First-principles data

Q: What does optB88-vdW give for Ge1 Ni2 Si1 Ta2 in Pmc2_1, orthorhombic?
A: The DOS within ~0.4 eV of E_F is 0.564 states/eV per atom.

Q: What does r²SCAN give for Ca2 Cu6 P5 in I4/mmm, tetragonal?
A: The DOS within ~0.4 eV of E_F is 0.179 states/eV per atom.

Task: estimate the r²SCAN result for iron substituting for tungsten in Pt1 Rh1 V1 W1 in Pmmm, orthorhombic (substituted fraction x = 1/8) (remark: doubtful).
Answer: DOS within ~0.4 eV of E_F 0.614 states/eV per atom, spin polarisation near the Fermi level -4.51 %, net magnetic moment of the simulation cell (spin only) 0.977 Bohr magnetons and largest on-site spin moment 3.152 Bohr magnetons

Task: estimate the rVV10 result for tellurium substituting for selenium (site 1 of 2) in Pt1 S1 Se1 in C2/m, monoclinic (substituted fraction x = 1/8) (remark: doubtful: it relaxed to a cell whose proportions differ from the given one's by over 8%).
Answer: DOS within ~0.4 eV of E_F 0.207 states/eV per atom

Q: What does N12 give for Fe3As in Pm-3n?
A: The DOS within ~0.4 eV of E_F is 0.738 states/eV per atom, the spin polarisation near the Fermi level is -37.92 % and the largest on-site spin moment is 2.329 Bohr magnetons.

Q: What does r²SCAN give for Co1 Fe1 Ta1 Ti1 in F-43m, cubic?
A: The DOS within ~0.4 eV of E_F is 0.607 states/eV per atom, the spin polarisation near the Fermi level is 62.43 % and the largest on-site spin moment is 1.444 Bohr magnetons.

Task: estimate the SCAN+rVV10 result for cadmium substituting for indium in Au2 Hf1 In1 in Fm-3m, cubic (substituted fraction x = 1/8).
Answer: DOS within ~0.4 eV of E_F 0.267 states/eV per atom

Task: estimate the HISS result for a neutral Si-on-Ir antisite in IrNiGe2Si2 in R-3m (24-atom cell).
Answer: DOS within ~0.4 eV of E_F 0.245 states/eV per atom

Q: What does HSE06 give for Ca2 Cu1 P2 Pd1 in P-6m2, hexagonal?
A: The DOS within ~0.4 eV of E_F is 0.229 states/eV per atom.

Q: What does HSE06 give for a neutral iron-on-cobalt antisite (site 2 of 3) in Co5 Fe1 Ni12 in Cmmm, orthorhombic (periodic cell with 36 atoms)?
A: The DOS within ~0.4 eV of E_F is 0.332 states/eV per atom, the spin polarisation near the Fermi level is -42.60 %, the net magnetic moment of the simulation cell (spin only) is 43.46 Bohr magnetons and the largest on-site spin moment is 3.324 Bohr magnetons.

Task: estimate the PBEsol result for B1 C2 Ga3 Ni9 in P-3m1, trigonal.
Answer: DOS within ~0.4 eV of E_F 0.545 states/eV per atom

Task: estimate the LDA result for a neutral palladium-on-yttrium antisite in B1 C1 Pd1 Y1 in P4/nmm, tetragonal (periodic cell with 32 atoms).
Answer: DOS within ~0.4 eV of E_F 0.249 states/eV per atom

Task: estimate the r2SCAN+D3(BJ)-ATM result for a neutral Ti-on-Sb antisite in TiCu2Sb in P4/mmm (32-atom cell).
Answer: DOS within ~0.4 eV of E_F 0.609 states/eV per atom

Q: What does HSE06 give for Mo3 Ta1 Ti2 in P3m1, trigonal?
A: The DOS within ~0.4 eV of E_F is 0.757 states/eV per atom.

Task: estimate the r2SCAN+SOC result for a neutral copper vacancy defect in Cu1 Mo1 Ti6 in I4/mmm, tetragonal (periodic cell with 32 atoms).
Answer: DOS within ~0.4 eV of E_F 1.222 states/eV per atom

Q: What does WC give for gallium substituting for aluminum in Al1 As1 Ba2 Pd6 in R-3m, rhombohedral (substituted fraction x = 1/4)?
A: The DOS within ~0.4 eV of E_F is 0.374 states/eV per atom.